Computed values

crystal & space group & case & theory & mean outward shift of the defect site's first shell of neighbours [Å] & largest shift of a host atom [Å] \\
\hline
K2Sc2As2O & I4/mmm & neutral O vacancy, 35-atom cell & r2SCAN meta-GGA & 0.121 & 0.122 \\
La2Ir4AlSn3 & P-4m2 & neutral La vacancy, 30-atom cell & r2SCAN meta-GGA & -0.018 & 0.148 \\
La5Zn2Te & I4/mcm & neutral Zn-on-Te antisite, 32-atom cell & r2SCAN meta-GGA & -0.087 & 0.246 \\
barium selenide Ba$_2$Se$_3$ & No. 36 & neutral Se vacancy ($\mathrm{V_{Se}}$) (site 3 of 3), calculated in a cell of 30 atoms & HSE06 hybrid DFT & -0.921 & 1.269 \\